First-principles data

crystal & symmetry & method & result \\
\hline
Sn$_2$Si$_4$C$_5$Ge & Pmm2, #25 & PBEsol & lowest optical-branch frequency at the BZ center (negative for an imaginary mode) 95.70 1/cm \\
AgIrS$_2$ & P$\bar{3}$m1, #164 & vdW-DF-cx & lowest optical-branch frequency at the BZ center (negative for an imaginary mode) 28.04 1/cm \\
Mn$_2$IrIn & F$\bar{4}$3m, #216 & SevenNet-l3i5 (machine-learned potential) & lowest optical-branch frequency at the BZ center (negative for an imaginary mode) 128.0 1/cm \\
VNb2WSe8 & Pmm2 & rVV10 & lowest optical-branch frequency at the BZ center (negative for an imaginary mode) 19.71 1/cm \\
SrNi$_2$Ga$_5$ & Immm, #71 & PET-OMat-S (machine-learned potential) & lowest optical-branch frequency at the BZ center (negative for an imaginary mode) 58.21 1/cm \\
Hf$_2$ZrW$_3$N$_6$ & P$\bar{6}$2m, #189 & PET-OMat-S (machine-learned potential) & lowest optical-branch frequency at the BZ center (negative for an imaginary mode) 128.6 1/cm \\
K$_2$AgAuSe$_2$ & P$\bar{6}$m2, #187 & MACE-MPA-0 (machine-learned potential) & lowest optical-branch frequency at the BZ center (negative for an imaginary mode) 30.86 1/cm \\
HfTi$_2$PdNi$_3$P$_4$ & Pm, #6 & MACE-MPA-0 (machine-learned potential) & lowest optical-branch frequency at the BZ center (negative for an imaginary mode) 97.16 1/cm \\
Ca$_4$AsS$_2$Cl & I4/mmm, #139 & PBEsol & lowest optical-branch frequency at the BZ center (negative for an imaginary mode) 101.6 1/cm \\
CaTl$_2$Se$_2$O$_8$ & R$\bar{3}$m, #166 & PBEsol & lowest optical-branch frequency at the BZ center (negative for an imaginary mode) -67.31 1/cm; mean clamped-ion dielectric constant 3.933; static refractive index n(0) averaged over directions 1.983; extraordinary minus ordinary refractive index 0.072 \\
Cs$_3$MoO$_8$ & I$\bar{4}$2m, #121 & PET-OMat-S (machine-learned potential) & lowest optical-branch frequency at the BZ center (negative for an imaginary mode) 45.22 1/cm \\
Mn$_2$RuIn & F$\bar{4}$3m, #216 & MACE-MPA-0 (machine-learned potential) & lowest optical-branch frequency at the BZ center (negative for an imaginary mode) 148.6 1/cm \\